| formula | symmetry | case | method | remark | result |
|---|---|---|---|---|---|
| Al(CH3CH(CH2)CH3)2(N(CH3)2) adsorbed on Al-terminated D023-ZrAl3(110) | - | - | rev-vdW-DF2 | some starts fell apart, so it may be short-lived | shortest Al-Al bond length at the adsorbate/surface interface 2.87 Å; shortest interfacial Al–Zr bond, adsorbate Al to surface Zr 3.43 Å; shortest interfacial N–Al bond, adsorbate N to surface Al 1.99 Å; maximum Al–C bond distance in the adsorbate 2.02 Å; longest intra-adsorbate C-C bond length 1.54 Å; Al–N bond length in the adsorbate 2.01 Å |
| a C dangling bond (backed by three C) near the interface of SiO2 on diamond(111) | - | 0.7 Å into the diamond from interface 2, total charge 0, reaction: C• + H2 → C-H + H | HSE06 + transition-state theory with a kT/h prefactor | one path at one site in one model; not checked against measurements | order of magnitude, log10(k/s⁻¹), of the forward rate with zero-point vibrational energy correction at 125 °C 7.7; order of magnitude, log10(k/s⁻¹), of the forward rate with zero-point vibrational energy correction at 400 °C 10.1; log10 k_−1 (k_−1 in s⁻¹, reverse step, ZPE-corrected) at 125 °C 7.1; log10 k_−1 (k_−1 in s⁻¹, reverse step, ZPE-corrected) at 400 °C 9.7 |
| Si3Ge (P-4m2) with a substitutional Ti concentration of 7.5×10²⁰/cm³ (6.25% of Ge lattice sites) | - | neutral dopants arranged periodically in an ordered alloy, fixed undoped r2SCAN cell, without spin-orbit interaction | HSE06 on r²SCAN geometries | not checked against measurements | impurity scattering potential for electrons (rms matrix element times cell volume) at q = 0.57 Å⁻¹ and 0.21 eV from the conduction band edge 92 eV Å³ |
| ZrN | Fm-3m | sheared along [1-10] on the (110) plane with hydrostatic pressure held at 4 GPa, remaining stresses relaxed, stress and strain referenced to the hydrostatically compressed crystal | RPBE | past the first instability in r2SCAN | τ_true(γ = 14%) 24.0 GPa; τ_true(γ = 17.5%) 25.0 GPa; τ_true(γ = 21%) 24.9 GPa; τ_true(γ = 24.5%) 23.8 GPa |
| monoclinic (P21/c) Hf0.75Zr0.25O2 with Ga on 12.5% of the cation sites and compensating vacancies on 3.12% of the O sites | - | stress-free, one quasi-random Hf21Zr7Ga4O62 cell | HSE06 | - | average clamped static dielectric constant 17.8; minimum principal static dielectric constant (clamped, constant strain) 15.0; intermediate principal component of the static permittivity tensor (clamped) 18.3; largest principal static dielectric constant at fixed strain 20.2 |
| beta-Si3N4 | - | germanium replacing silicon neighboring magnesium replacing silicon, charge -1, spin 1/2, about Cs symmetry, nucleus: Mg with 4 N at 1.92 to 2.00 Å, part of the defect, 2.0 Å from the atom with the most spin | HSE06 | - | magnesium-25 quadrupole coupling constant eQV_zz/h 10.1 MHz; asymmetry of the EFG tensor 0.62; net spin within the atom's Voronoi cell -0.001 electrons; local s-channel spin population (PAW-sphere projection) -0.001 electrons; Np↑ − Np↓ in the atom's PAW sphere -0.002 electrons |
| the aqueous cleavage of the Si-N bond of SiF3-NHBH2 (a cluster model of SiBN) by F⁻ | - | 3 further explicit waters, etchant at 1 mol/L, associative path | ωB97M-V/SMD//B3LYP-D4 | this method missed its lab check; the change with temperature is unreliable; ωB97M-V's Si-N barriers are far below those from measured etch rates | Gibbs free energy barrier at 80 °C (largest rise from the reactants or any preceding minimum) 79.1 kJ mol⁻¹; decadic logarithm of the Eyring–Polanyi rate per bond in s⁻¹ at 80 °C with etchant at 1 mol dm⁻³ 1.2 |
| amorphous indium zinc oxide with an atomic In:Zn ratio of 1:2 | - | O atom (bonded to 2 In and 2 Zn at 1.96 to 2.23 Å), quenched, defect-free, sample ID 5 | r²SCAN with semicore states | such values missed their lab check; a learned potential made the glass | C_Q(¹⁷O) 2.82 MHz |
| rutile-type TiO2 with 2 substitutional Al on the Ti sublattice and 1 vacancy on the O sublattice per 8-formula-unit cell | - | min-energy config. found, (101) film, 50% of full strain to IrO2 lattice, SG P1, ideal rutile axes | LDA | not checked against measurements; the film keeps a shear from its dopants' order | a-axis lattice constant 4.532 Å; b 4.472 Å; c 2.930 Å |
| the reactant complex of the gas-phase abstraction AlH(CH3)2 + F → AlH(CH2)(CH3) + HF | - | doublet | ωB97X-D3(BJ) | - | r_C–H (bond cleaved in the reaction) 1.09 Å; MBO of the C–H bond that breaks in the reaction 0.95; F–H distance (bond formed in the reaction) 3.00 Å; F-H MBO (bond formed on reaction) 0.00 |
| hydroxylated rutile-SnO2(110) carrying 4.7 terminal OH nm⁻² and 4.7 bridging OH nm⁻² | - | reaction O-H* + SnCl2 → O-SnCl* + HCl (first ligand exchange), slab model with a 1.29 nm² lateral cell | HSE06-D3(BJ)//r²SCAN+rVV10 | r2SCAN+rVV10 missed its lab check on barriers; a lower path may exist; other bonds change too; sensitive to the slab's thickness | barrier height referenced to the adsorbed state 0.98 eV; energetic span δE, max(Ej − Ei) with state j after state i, desorption included 1.34 eV |
| a-InGaZnO (In:Ga:Zn = 1:1:2) | - | H atom (neighbours Ga at 1.62 Å (which has 3 O), Ga at 1.78 Å (4 O); nearest O at 2.48 and 2.50 Å) at an O vacancy with one H 3.1 Å away (charge -1; as H on metal; the missing O was bonded to 2 Ga and 1 Zn; the metals nearest to the vacant site are In at 1.8 Å, Zn at 2.1 Å, Ga at 2.7 Å, In at 3.0 Å and Ga at 3.1 Å) | HSE06 on r²SCAN geometries | such values missed their lab check, which had only other elements; a learned potential made the glass; it may ionize in a larger cell; metals trap two of the electrons, and in HSE06 such forms are almost never as stable as charge +1 | ²H quadrupole coupling constant C_Q 0.084 MHz; asymmetry ηQ of the quadrupole coupling tensor 0.22 |
| surface reaction WOF4_ad → WOF3_ad + F_ad on Si-terminated WSi2(112) (tetragonal phase) in the presence of 6.4 coadsorbed Cl per nm² | - | slab area 1.24 × 10⁻¹⁴ cm² per cell | harmonic transition-state theory on optB88-vdW//rev-vdW-DF2 | the same calculation in rev-vdW-DF2 missed its lab check on clean surfaces' barriers; the layer has a lower arrangement that the search missed; the surface itself rearranges; may include a further rebuilding of the surface; may be too fast, as any rise to the separated fragments isn't counted | decadic logarithm of the reactive sticking coefficient at 300 °C in the absence of blocking by the layer -5.4 |
| a-InGaZnO (In:Ga:Zn = 1:3:2) | - | Ga atom (bonded to 4 O; 3.53 Å from the defect) at an O vacancy (charge 0; the missing O was bonded to 2 Ga and 1 Zn; nearest metals Ga at 1.5 Å, Ga at 1.6 Å, Zn at 1.9 Å, Ga at 3.5 Å and Zn at 3.5 Å) | r2SCAN | such values missed their lab check; a learned potential made the glass | ⁷¹Ga C_Q 17.3 MHz; asymmetry ηQ of the quadrupole coupling tensor 0.30 |
| single F atom adsorbed on a free-standing 2H-MoS2 monolayer at +4% biaxial strain | - | - | HSE06 | depends on the cell's size; such values missed their lab check | (0/−1) CTL above the VBM 1.32 eV; (0/−1) CTL below the CBM -0.04 eV; (0/-1) charge transition level relative to the vacuum level -4.83 eV |
| oxidation of the Si–Si bond in the silicon cluster model Si(SiH3)(OH)2-SiH3 by HO2⁻ in aqueous solution | - | 6 extra explicit H2O, [etchant] = 1 M, multistep oxidation pathway | ωB97M-V/SMD//B3LYP-D4 | this method missed its lab check | in vacuo electronic energy contribution to the free energy of activation at 25 °C 47.3 kJ mol⁻¹; solvation part of ΔG_act (continuum model, T = 25 °C) -16.1 kJ mol⁻¹; vibrational zero-point term in the activation Gibbs energy at T = 25 °C -2.6 kJ mol⁻¹; thermal enthalpy contribution to the Gibbs free energy of activation at 25 °C -1.3 kJ mol⁻¹; entropic component of the activation free energy (−TΔS, 25 °C) 6.0 kJ mol⁻¹ |
| tetragonal GeO2 | - | molybdenum replacing germanium, total spin moment of 0 μB in the +2 charge state and 1 μB in the +1 charge state | DD-r²SCAN | such barriers missed their lab check, and real ones can be far lower | classical thermal barrier for electron capture from the 1D configuration-coordinate model, starting charge state +2 1.54 eV; ΔEb for e⁻ capture (Marcus), initial charge state +2 1.98 eV; ΔEb for hole capture, q = +1 (classical, from potential energy curves along the configuration coordinate) 0.02 eV; Marcus activation energy for hole capture by the defect in charge state +1 0.00 eV |
| bare Mo(110) | - | C atom (bonded to 2 H and 2 C; one of 2 alike) of intact adsorbed BuSH, coverage 0.89 per nm² | r²SCAN ΔSCF on r²SCAN+rVV10 geometries | not checked against measurements; at best metastable, as a reacted form is lower; the hole is probably overscreened in this small cell; a charge-transfer final state, so the main line may lie higher | core-level C 1s binding-energy shift (relative to C bonded to 2 H and 2 C in gaseous BuSH, the lower in binding energy of 2 such, after adding the adsorbate-free surface's work function) -0.86 eV; initial-state part of the C 1s shift (relative to C bonded to 2 H and 2 C in gaseous BuSH, the lower in binding energy of 2 such, after adding the adsorbate-free surface's work function) 0.82 eV; final-state (screening) part of the C 1s shift (relative to C bonded to 2 H and 2 C in gaseous BuSH, the lower in binding energy of 2 such, after adding the adsorbate-free surface's work function) -1.68 eV |
| HCOOH* → CHOH* + O* on acac-precovered Ir(211) (1.6 acac/nm²) | - | 1.82 nm² cell, acac: acetylacetonate | r²SCAN+rVV10//rev-vdW-DF2 | the same calculation in rev-vdW-DF2 missed its lab check on clean surfaces' barriers; the layer has a lower arrangement that the search missed; counts from the reactant's rearranged layer; the top may be too high, as its layer is in a higher form than the reactant's; the search may have missed a lower arrangement of the layer; the clean surface's cell may differ in width | change in apparent activation energy relative to the clean surface, both measured from the gas phase 0.24 eV |
| α-cristobalite SiO2(101) with 4.9 single silanols per nm² | - | Fe atom (in CHFeO2; bonded to 2 O, and to 2 O of the surface) of the adsorbed product of the step O-Fe(C5H5)* + HCOOH → O-Fe(O2CH)* + CpH (earlier: FeCp2 binds at O-H and loses Cp as CpH), coverage 0.61 per nm² | PBEsol ΔSCF on r²SCAN+rVV10 geometries | not checked against measurements; the product may have lower forms; less sure, as electrons probably drifted into a level that the hole pulls down; about the mean of a spin-split line; functionals disagree widely; less sure for a transition metal in a compound | core-level Fe 2p3/2 binding-energy shift (relative to Fe bonded to 10 C in gaseous FeCp2) 2.09 eV |
| SiC | F-43m | [100] tensile test at a constant confining pressure of 8 GPa, other stresses relaxed, stress and strain measured from the hydrostatically compressed state | r2SCAN | - | minimum phonon frequency over q-points commensurate with a small supercell at a tensile strain of 30% (excluding acoustic modes at Γ, imaginary given as negative) 5.31 THz |
| clean Ag(111) surface | - | C atom (in C2H5; bonded to 3 H and C) of the adsorbed product of the step ZnEt2 → ZnEt* + Et*, adsorption density 0.87 nm⁻² | r²SCAN ΔSCF on r²SCAN+rVV10 geometries | not checked against measurements; the product may have lower forms | C 1s CLS (reference: C bonded to 3 H and C in gas-phase Et2Zn, work function φ of the adsorbate-free surface added) -1.80 eV; initial-state part of the C 1s shift (relative to C bonded to 3 H and C in gaseous ZnEt2, after adding the adsorbate-free surface's work function) 0.48 eV; final-state (screening) part of the C 1s shift (relative to C bonded to 3 H and C in gaseous ZnEt2, after adding the adsorbate-free surface's work function) -2.28 eV |
| β-Ga2O3 | C2/m | C on O's site next to Sn on Ga's site, charge 0, spin 1/2, on the Ga site with 6 O at a mean 2.00 Å and the O site with 3 Ga at a mean 1.87 Å, about Cs symmetry | PBEsol on HSE06 geometries | this charge is never the stable one | integrated spin density summed over all C sites 0.77 electrons; integrated spin density summed over all Ga sites 0.03 electrons; integrated spin density summed over all O sites 0.20 electrons; integrated spin density summed over all Sn sites 0.01 electrons |
| α-Al2O3 | R-3c | molybdenum replacing aluminum, charge +1, spin 1, about C1 symmetry, nucleus: Al with 6 O at 1.85 to 1.97 Å, 3.29 Å from the atom with the most spin | HSE06 | the isotropic part lacks core polarization | ²⁷Al principal hyperfine constant Aii (smallest in magnitude) 6.65 MHz; intermediate-magnitude principal value of the ²⁷Al hyperfine tensor 6.86 MHz; ²⁷Al principal hyperfine constant Aii (largest in magnitude) 9.38 MHz |